Relaxed structures from a DFT study of P on Ga's site in Ga7AlAs8 (F-43m)

They can include metastable forms and reference structures, such as a clean host or a free molecule. Learned potentials proposed many of the starting structures, and made any amorphous part.

A periodic cell (Al4As32Ga27P, charge +2), relaxed in r2SCAN:
64
Lattice="0 11.3396 0 -11.3396 0 0 0 0 11.3396" pbc="T T T"
Ga -8.493 2.846 0.046
Ga -5.67 5.671 0.008
Al -0.007 5.666 0.003
Al -5.674 11.332 0.002
Ga -2.847 8.494 0.06
As -7.069 1.421 1.412
As -1.384 1.37 1.379
As -4.236 4.232 1.414
As -9.918 4.27 1.412
As -7.109 7.105 1.415
As -1.427 7.062 1.423
As -4.278 9.913 1.423
As -9.969 9.956 1.379
Ga -8.503 0.059 2.834
Ga -11.28 2.838 2.835
Ga -5.667 2.841 2.836
Ga -8.499 5.673 2.837
Ga -2.851 5.661 2.846
Ga -5.679 8.489 2.847
Ga -0.064 8.491 2.843
Ga -2.847 11.277 2.843
As -4.24 1.418 4.235
As -1.419 4.231 4.232
As -7.084 4.255 4.246
As -9.921 7.101 4.235
As -7.108 9.921 4.232
As -9.928 1.411 4.274
As -4.267 7.073 4.263
As -1.428 9.911 4.273
Ga -8.498 2.842 5.661
Ga -2.841 2.841 5.663
Al -5.679 5.661 5.675
Ga -0.011 5.671 5.665
Ga -8.498 8.499 5.663
Ga -2.852 8.489 5.675
Ga -5.669 11.328 5.665
Al -0.008 11.331 5.669
As -7.095 1.426 7.091
As -1.416 1.422 7.065
As -9.914 4.245 7.09
As -4.25 4.255 7.081
As -7.084 7.09 7.081
As -1.419 7.104 7.104
As -9.919 9.922 7.065
As -4.236 9.921 7.105
Ga -2.84 0.061 8.498
Ga -5.666 2.843 8.494
Ga -0.051 2.847 8.488
Ga -8.498 5.674 8.494
Ga -2.841 5.673 8.495
Ga -11.281 8.5 8.498
Ga -5.667 8.498 8.495
Ga -8.493 11.287 8.487
As -4.279 1.413 9.924
As -7.096 4.244 9.912
As -1.417 4.271 9.914
As -9.928 7.061 9.923
As -4.239 7.101 9.919
As -7.069 9.922 9.913
As -9.96 1.379 9.955
As -1.382 9.958 9.966
P -11.335 0.005 11.332
Ga -2.839 2.838 11.275
Ga -8.503 8.501 11.274

A periodic cell (Al4As32Ga27P), relaxed in r2SCAN:
64
Lattice="0 11.3396 0 -11.3396 0 0 0 0 11.3396" pbc="T T T"
Ga -5.699 5.641 0.005
Ga -8.55 2.79 0.056
P -0.109 11.23 0.104
As -7.059 1.418 1.423
As -1.427 1.56 1.422
As -9.923 4.28 1.423
As -4.258 4.281 1.425
As -7.059 7.082 1.425
As -1.401 7.124 1.396
As -9.779 9.913 1.422
As -4.216 9.939 1.396
Ga -2.821 0.048 2.816
Ga -5.661 2.851 2.841
Ga -8.49 5.679 2.84
Ga -2.824 5.707 2.819
Ga -11.291 8.52 2.816
Ga -5.633 8.516 2.819
Ga -8.447 0.012 2.863
Ga -11.329 2.891 2.863
As -9.92 1.419 4.241
As -1.4 9.94 4.212
As -4.268 1.42 4.265
As -7.092 4.249 4.263
As -1.43 4.281 4.251
As -9.919 7.072 4.265
As -4.254 7.086 4.251
As -7.059 9.911 4.252
Al 0 0.001 5.65
Ga -2.823 8.516 5.629
Ga -8.512 2.828 5.679
Ga -2.843 2.85 5.657
Ga -0.01 5.641 5.692
Al -5.673 5.667 5.669
Ga -8.489 8.496 5.657
Ga -5.698 11.33 5.692
As -7.13 1.404 7.127
As -1.429 1.416 7.055
As -9.936 4.21 7.128
As -4.265 4.248 7.088
As -7.09 7.075 7.089
As -1.428 7.082 7.055
As -9.923 9.913 7.055
As -4.257 9.911 7.054
Ga -2.87 0.011 8.443
Ga -11.327 8.471 8.443
Ga -5.681 2.828 8.508
Ga -0.061 2.792 8.541
Ga -8.511 5.659 8.509
Ga -2.842 5.678 8.486
Ga -5.661 8.498 8.486
Ga -8.548 11.279 8.542
As -1.427 9.913 9.774
As -4.245 1.419 9.919
As -7.133 4.207 9.931
As -1.426 4.28 9.919
As -9.921 7.095 9.918
As -4.269 7.07 9.915
As -7.061 9.913 9.918
As -10.037 1.303 10.03
Al -5.655 -0.001 11.335
Ga -2.868 2.894 11.324
Al 0 5.685 11.336
Ga -8.447 8.471 11.325
Ga -2.821 8.519 11.286

A periodic cell (Al4As32Ga27P, charge -2), relaxed in r2SCAN with forces of up to 0.19 eV/Å left:
64
Lattice="0 11.3396 0 -11.3396 0 0 0 0 11.3396" pbc="T T T"
Ga -5.687 5.653 0.001
Al -0.009 5.654 0.005
Al -5.686 11.331 0.005
P -0.682 10.658 0.677
As -7.079 1.452 1.393
As -1.405 1.496 1.402
As -9.888 4.261 1.392
As -4.232 4.269 1.403
As -7.071 7.108 1.403
As -1.401 7.097 1.395
As -9.845 9.935 1.402
As -4.243 9.939 1.395
Ga -8.481 0.042 2.837
Ga -2.813 0.045 2.806
Ga -5.65 2.844 2.825
Ga -11.298 2.859 2.837
Ga -8.496 5.689 2.825
Ga -2.821 5.683 2.816
Ga -11.296 8.528 2.806
Ga -5.658 8.518 2.816
As -7.074 4.266 4.235
As -1.407 4.271 4.227
As -4.24 7.1 4.236
As -7.069 9.932 4.227
As -1.4 9.941 4.234
As -9.922 1.418 4.263
As -4.263 1.419 4.26
As -9.921 7.076 4.26
Ga -2.828 2.845 5.645
Ga -8.495 8.512 5.645
Ga -8.492 2.848 5.663
Al -5.659 5.681 5.654
Ga -0.003 5.655 5.681
Ga -2.819 8.521 5.65
Ga -5.685 11.337 5.68
Al -0.01 11.33 5.68
As -7.085 1.433 7.081
As -1.396 1.451 7.074
As -9.907 4.255 7.081
As -4.24 4.266 7.07
As -7.073 7.101 7.07
As -1.406 7.109 7.065
As -9.888 9.944 7.074
As -4.23 9.934 7.065
Ga -2.838 0.041 8.478
Ga -8.547 0.088 8.545
Ga -11.252 2.792 8.545
Ga -5.666 2.847 8.488
Ga -8.493 5.674 8.488
Ga -2.828 5.69 8.491
Ga -11.298 8.501 8.477
Ga -5.649 8.512 8.491
As -1.411 9.928 9.844
As -4.266 1.418 9.918
As -7.085 4.255 9.9
As -1.397 4.262 9.886
As -9.922 7.074 9.918
As -4.267 7.072 9.917
As -7.077 9.942 9.885
As -10.041 1.299 10.037
Ga -8.548 2.792 11.245
Ga -2.84 2.858 11.295
Ga -8.481 8.501 11.295
Ga -2.818 8.522 11.293

A periodic cell (Al4As32Ga27P, charge -1, atomic moments summing to 0.5 μB), relaxed in r2SCAN with forces of up to 0.16 eV/Å left:
64
Lattice="0 11.3396 0 -11.3396 0 0 0 0 11.3396" pbc="T T T"
Ga -5.69 5.651 -0.001
P -0.635 10.705 0.628
As -7.068 1.453 1.38
As -1.449 1.485 1.445
As -9.887 4.271 1.38
As -4.236 4.263 1.405
As -7.077 7.104 1.405
As -1.405 7.1 1.399
As -9.855 9.891 1.445
As -4.24 9.936 1.4
Ga -2.846 0.033 2.842
Ga -8.467 0.052 2.82
Ga -5.658 2.846 2.825
Ga -11.288 2.873 2.821
Ga -8.494 5.683 2.824
Ga -2.82 5.684 2.815
Ga -11.307 8.493 2.842
Ga -5.655 8.52 2.816
As -9.914 1.426 4.248
As -7.073 4.268 4.237
As -1.408 4.262 4.231
As -4.243 7.097 4.237
As -7.078 9.932 4.23
As -1.404 9.935 4.236
As -4.278 1.425 4.273
As -9.915 7.062 4.273
Ga -2.821 8.519 5.649
Al 0 0.001 5.662
Ga -2.829 2.845 5.652
Ga -8.489 2.851 5.659
Al -5.658 5.682 5.654
Ga -0.002 5.652 5.683
Ga -8.494 8.512 5.652
Ga -5.687 11.337 5.683
As -7.09 1.432 7.086
As -1.385 1.454 7.065
As -9.908 4.251 7.086
As -4.239 4.269 7.068
As -7.071 7.101 7.068
As -1.409 7.105 7.072
As -4.236 9.931 7.072
As -9.886 9.955 7.065
Ga -8.549 0.091 8.545
Ga -2.826 0.051 8.461
Ga -11.249 2.791 8.545
Ga -5.66 2.851 8.483
Ga -8.488 5.678 8.484
Ga -2.828 5.684 8.491
Ga -11.289 8.514 8.461
Ga -5.656 8.511 8.491
As -1.45 9.89 9.85
As -4.251 1.426 9.91
As -7.089 4.249 9.902
As -1.386 4.27 9.882
As -9.914 7.089 9.909
As -4.279 7.061 9.913
As -7.071 9.954 9.882
As -10.047 1.293 10.044
Ga -8.549 2.791 11.245
Al -5.666 0 11.334
Ga -2.826 2.873 11.287
Al 0 5.674 11.334
Ga -8.467 8.514 11.287
Ga -2.847 8.493 11.302

A periodic cell (Al4As32Ga27P, charge +2), relaxed in r2SCAN:
64
Lattice="0 11.3396 0 -11.3396 0 0 0 0 11.3396" pbc="T T T"
As -7.064 1.424 1.412
As -4.265 4.259 1.409
As -7.091 7.087 1.407
As -1.408 7.109 1.41
As -9.914 9.905 1.411
As -4.228 9.94 1.411
As -1.383 1.454 1.461
As -9.948 4.213 1.453
Ga -8.497 0.003 2.775
P -11.335 2.843 2.825
Ga -5.661 2.837 2.831
Ga -2.833 5.683 2.775
Ga -11.337 8.51 2.831
Ga -5.659 8.51 2.841
Ga -8.487 5.685 2.881
Ga -2.843 11.328 2.897
As -9.974 1.455 4.211
As -1.384 4.206 4.214
As -7.065 4.256 4.244
As -9.92 7.105 4.25
As -7.106 9.938 4.248
As -4.281 1.407 4.261
As -4.24 7.063 4.254
As -1.42 9.897 4.256
Ga -2.844 2.771 5.68
Ga -8.499 2.891 5.663
Ga -11.283 5.674 5.671
Al -5.666 5.671 5.675
Ga -8.496 8.509 5.671
Ga -2.846 8.492 5.673
Ga -5.683 11.324 5.683
Al -0.06 11.328 5.679
As -7.106 1.42 7.069
As -1.42 1.412 7.109
As -9.913 4.257 7.103
As -4.229 4.258 7.068
As -7.078 7.095 7.08
As -1.415 7.072 7.069
As -9.912 9.942 7.065
As -4.252 9.917 7.092
Ga -11.337 2.837 8.497
Ga -5.659 2.827 8.498
Ga -8.493 5.688 8.502
Ga -2.836 5.679 8.499
Ga -5.669 8.505 8.503
Ga 0 8.51 8.497
Ga -8.495 11.335 8.498
Ga -2.844 11.334 8.515
As -9.92 1.417 9.901
As -4.24 1.413 9.944
As -7.091 4.262 9.922
As -1.409 4.259 9.898
As -9.92 7.075 9.932
As -4.25 7.092 9.918
As -7.078 9.927 9.913
As -1.414 9.938 9.937
Ga -8.487 2.785 11.319
Ga -2.836 2.894 11.323
Ga -5.67 5.681 11.328
Al -0.045 5.675 11.332
Ga -8.493 8.506 11.319
Ga -2.834 8.509 11.33
Ga -11.283 11.337 11.334
Al -5.665 11.332 11.337

A periodic cell (Al4As32Ga27P), relaxed in r2SCAN:
64
Lattice="0 11.3396 0 -11.3396 0 0 0 0 11.3396" pbc="T T T"
Ga -8.538 2.78 0.033
Al -0.051 5.63 0.036
Ga -5.681 5.665 0.003
Ga -8.509 8.492 0
As -1.426 1.417 1.275
As -7.054 1.41 1.411
As -4.235 4.262 1.408
As -7.123 7.051 1.427
As -1.419 7.115 1.41
As -9.908 9.941 1.41
As -4.263 9.911 1.41
As -10.023 4.154 1.514
Ga -2.817 0.016 2.783
Ga -5.65 2.843 2.827
Ga -2.862 5.735 2.82
Ga -11.332 8.527 2.826
Ga -5.684 8.481 2.843
Ga -8.446 11.323 2.829
P -0.093 2.743 2.923
Ga -8.539 5.634 2.887
As -4.215 1.435 4.233
As -1.424 4.39 4.249
As -1.397 9.96 4.232
As -9.792 1.402 4.269
As -7.055 4.259 4.259
As -9.919 7.116 4.258
As -4.258 7.109 4.266
As -7.057 9.919 4.257
Ga -2.82 8.535 5.648
Al -11.296 0.008 5.661
Ga -5.638 0.013 5.653
Ga -8.443 2.841 5.688
Ga -2.817 2.884 5.652
Ga -11.328 5.724 5.692
Al -5.659 5.684 5.683
Ga -8.487 8.518 5.677
As -1.396 1.437 7.05
As -7.056 1.408 7.087
As -9.909 4.26 7.066
As -4.263 4.257 7.098
As -7.088 7.086 7.098
As -1.423 7.115 7.085
As -9.92 9.906 7.101
As -4.242 9.93 7.076
Ga -2.82 0.018 8.471
Ga -11.331 2.844 8.482
Ga -5.684 2.823 8.526
Ga -8.509 5.668 8.516
Ga -2.839 5.685 8.489
Ga -5.663 8.51 8.498
Ga -0.003 8.475 8.531
Ga -8.488 11.332 8.489
As -9.92 1.409 9.892
As -4.258 1.4 9.898
As -1.421 4.258 9.892
As -4.261 7.084 9.924
As -7.089 9.911 9.921
As -1.424 9.92 9.892
As -7.121 4.242 9.957
As -9.934 7.041 9.967
Ga -2.864 2.848 11.272
Ga -2.839 8.517 11.323
Ga -11.328 11.312 11.283
Al -5.66 11.325 11.324

A periodic cell (Al4As32Ga27P, charge +1, atomic moments summing to 0.6 μB), relaxed in r2SCAN with forces of up to 0.17 eV/Å left:
64
Lattice="0 11.3396 0 -11.3396 0 0 0 0 11.3396" pbc="T T T"
Ga -8.509 2.787 0.004
Al -0.048 5.652 0.015
As -7.061 1.419 1.412
As -1.401 1.442 1.375
As -4.255 4.259 1.409
As -7.106 7.07 1.416
As -1.414 7.113 1.409
As -9.911 9.916 1.41
As -4.245 9.927 1.418
As -9.977 4.19 1.476
Ga -2.828 0.006 2.844
Ga -5.656 2.838 2.83
Ga -2.848 5.704 2.794
Ga -11.335 8.515 2.83
Ga -5.673 8.495 2.845
Ga -8.477 11.331 2.799
P -0.033 2.804 2.863
Ga -8.51 5.663 2.88
As -9.886 1.432 4.235
As -4.25 1.419 4.25
As -7.062 4.256 4.249
As -1.401 4.293 4.226
As -1.408 9.929 4.243
As -9.92 7.108 4.254
As -4.246 7.082 4.261
As -7.084 9.932 4.254
Al -0.007 0 5.668
Ga -2.828 2.824 5.663
Ga -8.477 2.868 5.675
Ga -11.303 5.691 5.681
Al -5.663 5.673 5.679
Ga -8.494 8.514 5.675
Ga -2.832 8.514 5.66
Ga -5.661 11.337 5.67
As -7.084 1.415 7.076
As -1.408 1.424 7.079
As -9.911 4.257 7.091
As -4.245 4.251 7.082
As -7.083 7.091 7.086
As -1.42 7.09 7.073
As -9.92 9.924 7.084
As -4.247 9.921 7.086
Ga -2.831 0.007 8.494
Ga -11.335 2.837 8.492
Ga -5.672 2.822 8.513
Ga -8.5 5.682 8.509
Ga -2.839 5.68 8.492
Ga -5.666 8.506 8.502
Ga -0.005 8.493 8.514
Ga -8.493 11.333 8.493
As -9.919 1.413 9.899
As -4.246 1.407 9.925
As -7.106 4.252 9.937
As -1.414 4.258 9.894
As -9.931 7.059 9.949
As -4.253 7.088 9.921
As -7.082 9.921 9.916
As -1.419 9.934 9.918
Ga -2.848 2.874 11.303
Ga -5.676 5.674 11.333
Ga -8.5 8.498 11.325
Ga -2.839 8.516 11.329
Ga -11.302 11.326 11.316
Al -5.663 11.329 11.334

A periodic cell (Al4As32Ga27P, charge -2), relaxed in r2SCAN with forces of up to 0.11 eV/Å left:
64
Lattice="0 11.3396 0 -11.3396 0 0 0 0 11.3396" pbc="T T T"
Ga -8.512 2.754 0.045
Ga -5.658 5.622 0.047
Ga -8.508 8.445 0.001
Ga -2.838 8.51 -0.001
Al -0.065 5.618 0.053
As -1.363 1.336 1.214
As -7.073 1.371 1.45
As -4.192 4.228 1.44
As -9.917 4.268 1.404
As -7.1 7.039 1.439
As -1.436 7.102 1.431
As -9.876 9.893 1.428
As -4.252 9.928 1.415
P -0.602 3.375 2.296
Ga -2.769 0.024 2.776
Ga -5.658 2.837 2.833
Ga -11.335 8.504 2.834
Ga -5.713 8.524 2.841
Ga -8.578 0.051 2.934
Ga -8.511 5.626 2.916
Ga -2.842 5.713 2.888
As -10.075 1.583 4.086
As -4.186 1.438 4.232
As -1.391 9.944 4.247
As -7.073 4.22 4.3
As -1.362 4.456 4.332
As -9.914 7.097 4.288
As -4.305 7.13 4.261
As -7.084 9.956 4.265
Al -11.256 0.064 5.605
Ga -8.578 2.735 5.618
Ga -2.768 2.895 5.645
Ga -2.832 8.52 5.645
Ga -5.628 0.012 5.657
Al -5.674 5.673 5.687
Ga -8.485 8.52 5.683
Ga -11.299 5.73 5.802
As -7.085 1.404 7.053
As -1.392 1.423 7.065
As -9.877 4.241 7.116
As -4.252 4.256 7.083
As -7.093 7.077 7.115
As -1.429 7.133 7.109
As -9.919 9.935 7.075
As -4.237 9.922 7.087
Ga -2.833 0.023 8.489
Ga -11.335 2.835 8.506
Ga -5.715 2.829 8.485
Ga -2.837 5.671 8.5
Ga -5.659 8.499 8.511
Ga -0.008 8.507 8.502
Ga -8.485 11.326 8.49
Ga -8.508 5.668 8.564
As -9.914 1.381 9.914
As -4.306 1.408 9.878
As -1.435 4.24 9.908
As -9.981 7.065 9.944
As -4.264 7.066 9.945
As -7.092 9.894 9.934
As -1.428 9.899 9.877
As -7.101 4.23 9.97
Ga -2.842 2.781 11.295
Ga -11.3 11.206 11.279
Al -5.674 11.322 11.337

A periodic cell (Al4As32Ga27P, charge -1, atomic moments summing to 0.5 μB), relaxed in r2SCAN with forces of up to 0.13 eV/Å left:
64
Lattice="0 11.3396 0 -11.3396 0 0 0 0 11.3396" pbc="T T T"
Ga -8.551 2.936 0.035
Al -11.248 5.632 0.035
As -1.428 1.388 1.367
As -7.056 1.46 1.361
As -4.233 4.272 1.395
As -7.082 7.089 1.395
As -1.375 7.11 1.367
As -9.89 9.93 1.392
As -4.285 9.902 1.388
As -10.045 4.139 1.529
Ga -8.552 5.632 2.73
Ga -8.436 0.011 2.768
Ga -5.654 2.845 2.822
Ga -2.799 5.703 2.779
Ga -11.324 8.514 2.819
Ga -5.668 8.481 2.83
Ga -2.853 11.319 2.778
P -0.578 2.172 3.493
As -4.224 1.436 4.23
As -7.057 4.306 4.206
As -9.879 7.11 4.217
As -4.217 7.09 4.234
As -7.057 9.941 4.231
As -1.404 9.937 4.213
As -9.79 1.374 4.291
As -1.428 4.3 4.277
Ga -5.64 0.021 5.642
Al -0.004 0.045 5.621
Ga -2.801 8.517 5.637
Ga -8.436 2.898 5.654
Ga -2.852 2.889 5.685
Ga -11.284 5.706 5.651
Al -5.654 5.697 5.651
Ga -8.499 8.548 5.656
As -7.055 1.434 7.062
As -1.404 1.454 7.069
As -9.89 4.274 7.075
As -4.284 4.278 7.104
As -7.072 7.121 7.058
As -1.395 7.101 7.062
As -9.948 9.937 7.068
As -4.215 9.943 7.061
Ga -8.5 0.012 8.456
Ga -2.801 0.027 8.486
Ga -11.323 2.847 8.492
Ga -5.669 2.835 8.523
Ga -8.473 5.702 8.495
Ga -2.822 5.687 8.479
Ga -11.325 8.502 8.505
Ga -5.647 8.528 8.476
As -9.878 1.45 9.897
As -4.215 1.432 9.915
As -7.081 4.27 9.918
As -1.374 4.299 9.895
As -9.905 7.089 9.918
As -4.235 7.106 9.899
As -7.071 9.949 9.882
As -1.397 9.943 9.906
Ga -11.283 0.015 11.3
Al -5.654 0.015 11.308
Ga -2.798 2.888 11.302
Ga -5.658 5.69 11.316
Ga -8.472 8.514 11.302
Ga -2.824 8.524 11.319

A periodic cell (Al4As32Ga27P, charge -1, atomic moments summing to 0.5 μB), relaxed in r2SCAN with forces of up to 0.17 eV/Å left:
64
Lattice="0 11.3396 0 -11.3396 0 0 0 0 11.3396" pbc="T T T"
Al -5.693 0.015 0.003
Ga -8.535 2.834 0.046
Ga -5.699 5.674 0.018
Al -0.03 5.695 0.007
P -11.225 0.148 0.392
As -7.085 1.435 1.442
As -1.543 1.662 1.423
As -9.947 4.285 1.428
As -4.301 4.322 1.448
As -7.063 7.08 1.434
As -1.431 7.143 1.403
As -9.722 9.838 1.413
As -4.245 9.965 1.408
Ga -2.833 0.081 2.81
Ga -8.521 5.692 2.847
Ga -2.838 5.73 2.839
Ga -11.294 8.534 2.808
Ga -5.662 8.548 2.829
Ga -5.677 2.856 2.863
Ga -0.053 2.905 2.854
Ga -8.489 11.338 2.852
As -9.971 1.422 4.222
As -1.409 9.963 4.209
As -4.28 1.422 4.286
As -7.125 4.259 4.275
As -1.446 4.311 4.283
As -9.943 7.093 4.284
As -4.279 7.113 4.262
As -7.082 9.937 4.274
Ga -2.837 8.548 5.637
Ga -5.712 0.004 5.716
Al -0.027 0.023 5.673
Ga -8.556 2.82 5.675
Ga -2.858 2.863 5.673
Al -5.697 5.683 5.68
Ga -0.034 5.677 5.72
Ga -8.52 8.523 5.679
As -7.159 1.416 7.137
As -1.463 1.421 7.094
As -9.964 4.221 7.126
As -4.28 4.271 7.1
As -7.111 7.099 7.1
As -1.445 7.122 7.078
As -9.966 9.926 7.092
As -4.263 9.942 7.076
Ga -5.715 2.847 8.51
Ga -8.54 5.668 8.506
Ga -2.862 5.719 8.502
Ga -5.661 8.515 8.5
Ga -0.079 8.546 8.523
Ga -2.85 11.318 8.529
Ga -0.074 2.801 8.559
Ga -8.58 11.302 8.564
As -4.294 1.432 9.912
As -7.132 4.256 9.939
As -1.464 4.29 9.926
As -9.966 7.09 9.899
As -7.092 9.908 9.925
As -1.354 10.041 9.937
As -10.004 1.378 10.046
As -4.268 7.113 9.953
Ga -2.971 2.939 11.324
Ga -8.457 8.405 11.312
Ga -2.804 8.591 11.283

A periodic cell (Al4As32Ga27P, charge -1, atomic moments summing to 0.5 μB), relaxed in r2SCAN with forces of up to 0.19 eV/Å left:
64
Lattice="0 11.3396 0 -11.3396 0 0 0 0 11.3396" pbc="T T T"
P -10.603 0.729 0.886
As -7.084 1.404 1.403
As -1.438 1.484 1.394
As -9.926 4.247 1.4
As -4.262 4.245 1.403
As -7.089 7.073 1.406
As -1.439 7.088 1.377
As -9.846 9.892 1.391
As -4.245 9.892 1.373
Ga -5.678 2.826 2.819
Ga -8.51 5.656 2.818
Ga -2.836 5.668 2.814
Ga -5.663 8.498 2.813
Ga -0.027 8.509 2.792
Ga -2.831 11.307 2.79
Ga -0.013 2.867 2.853
Ga -8.459 11.309 2.853
As -9.942 1.383 4.235
As -4.248 1.407 4.222
As -7.113 4.222 4.248
As -9.931 7.086 4.222
As -4.278 7.055 4.229
As -1.423 9.913 4.235
As -1.43 4.278 4.272
As -7.051 9.9 4.277
Ga -2.855 8.479 5.634
Ga -8.542 2.791 5.666
Ga -2.845 2.822 5.655
Al -5.693 5.639 5.65
Ga -0.002 5.669 5.688
Ga -8.511 8.484 5.655
Ga -5.659 11.332 5.688
Al -0.007 11.325 5.67
As -7.13 1.391 7.103
As -1.463 1.378 7.069
As -9.942 4.198 7.107
As -4.276 4.227 7.066
As -7.11 7.05 7.067
As -1.44 7.083 7.07
As -9.952 9.869 7.068
As -4.251 9.89 7.073
Ga -5.691 2.813 8.494
Ga -0.084 2.783 8.518
Ga -8.521 5.635 8.498
Ga -2.86 5.659 8.473
Ga -5.675 8.463 8.472
Ga -0.1 8.531 8.536
Ga -8.538 11.244 8.511
Ga -2.804 11.234 8.536
As -4.28 1.371 9.88
As -7.083 4.243 9.92
As -1.45 4.256 9.906
As -9.963 7.053 9.878
As -4.258 7.073 9.899
As -7.074 9.879 9.906
As -10.011 1.315 9.988
As -1.288 10.046 10.007
Ga -2.784 8.547 11.22
Ga -8.525 2.802 11.303
Ga -2.908 2.834 11.274
Ga -5.671 5.665 11.337
Al -0.012 5.655 11.336
Ga -8.5 8.425 11.272
Al -5.677 11.32 11.335

A periodic cell (Al8As64Ga55P), relaxed in r2SCAN:
128
Lattice="-11.3396 0 11.3396 0 11.3396 11.3396 -11.3396 11.3396 0" pbc="T T T"
Ga -2.843 2.836 0.035
As -4.268 4.274 1.421
As -7.103 7.11 1.409
As -9.965 9.926 1.354
As -1.525 1.443 1.55
Ga -5.678 2.845 2.836
Ga -2.84 5.681 2.839
Ga -2.893 0 2.896
Ga -0.024 2.846 2.854
As -7.091 4.272 4.246
As -9.925 7.108 4.233
As -7.108 9.939 4.226
As -4.279 1.438 4.28
As -1.421 4.275 4.268
As -4.261 7.097 4.256
As -12.767 9.925 4.261
As -9.935 12.762 4.253
Ga -5.671 0.015 5.667
Ga -8.5 2.847 5.664
Ga -2.836 2.846 5.677
Ga -11.336 5.683 5.661
Al -5.675 5.681 5.67
Ga -8.509 8.517 5.664
Al -11.345 11.344 5.67
As -7.063 1.433 7.063
As -9.921 4.264 7.077
As -4.251 4.271 7.087
As -12.756 7.08 7.092
As -7.087 7.102 7.083
As -1.414 7.099 7.09
As -15.592 9.922 7.077
As -9.93 9.927 7.084
As -4.24 9.935 7.095
As -12.759 12.758 7.086
As -7.088 12.76 7.091
As -9.921 15.589 7.078
Ga -11.312 2.827 8.502
Ga -5.664 2.846 8.499
Ga -14.158 5.647 8.516
Ga -8.499 5.674 8.499
Ga -16.989 8.492 8.496
Ga -11.337 8.504 8.505
Ga -5.668 8.514 8.506
Ga -14.176 11.338 8.5
Ga -8.503 11.334 8.504
Ga -11.339 14.176 8.5
Ga -14.167 17.013 8.507
As -9.796 1.412 9.824
As -12.739 4.225 9.942
As -7.076 4.264 9.92
As -15.578 7.078 9.922
As -9.919 7.084 9.92
As -4.244 7.097 9.92
As -18.4 9.918 9.905
As -12.754 9.925 9.919
As -7.084 9.926 9.929
As -1.383 9.875 9.938
As -15.591 12.761 9.914
As -9.919 12.759 9.918
As -4.242 12.755 9.938
As -12.753 15.591 9.923
As -7.078 15.586 9.919
As -9.913 18.402 9.91
P -11.347 0.049 11.309
Ga -8.488 2.838 11.324
Ga -17.017 5.685 11.34
Al -11.337 5.671 11.338
Ga -5.666 5.682 11.332
Ga -14.169 8.505 11.34
Ga -8.504 8.503 11.339
Al -17.002 11.343 11.329
Ga -11.336 11.343 11.336
Al -5.669 11.343 11.344
Ga -14.174 14.175 11.337
Ga -8.5 14.175 11.339
Al -11.338 17.004 11.336
Ga -14.178 19.837 11.368
As -9.937 4.232 12.743
As -15.593 9.925 12.747
As -18.416 12.759 12.744
As -12.754 7.084 12.755
As -7.09 7.081 12.757
As -9.92 9.925 12.754
As -4.258 9.925 12.764
As -12.755 12.758 12.755
As -7.086 12.757 12.759
As -15.595 15.593 12.752
As -9.925 15.591 12.751
As -12.76 18.41 12.757
Ga -19.874 11.371 14.141
Ga -8.512 5.652 14.162
Ga -17.011 8.515 14.169
Ga -11.339 8.505 14.17
Ga -14.169 11.331 14.17
Ga -8.5 11.337 14.176
Ga -17.006 14.174 14.175
Ga -11.335 14.173 14.174
Ga -14.179 16.999 14.181
Ga -8.512 17.017 14.164
Ga -17.01 19.837 14.174
Ga -11.376 19.854 14.162
As -9.921 7.08 15.58
As -12.749 9.924 15.594
As -7.078 9.92 15.591
As -15.585 12.751 15.588
As -9.914 12.76 15.592
As -18.421 15.593 15.588
As -12.753 15.589 15.595
As -15.591 18.421 15.593
Ga -11.341 5.684 17.012
Ga -14.173 8.512 17.008
Ga -17.014 11.348 17.005
Al -11.33 11.342 17.003
Ga -19.838 14.175 17
Ga -14.169 14.168 17.016
Al -17.005 17.008 17.008
Ga -19.836 19.833 16.993
Ga -14.173 19.836 17.013
As -9.907 9.919 18.405
As -12.74 12.751 18.429
As -15.585 15.592 18.424
As -18.42 18.424 18.42
Ga -16.992 14.171 19.844
Ga -19.829 16.995 19.83
Ga -22.64 19.831 19.829
Ga -19.776 22.664 19.779
Ga -14.148 11.35 19.868
Ga -19.844 19.847 22.632
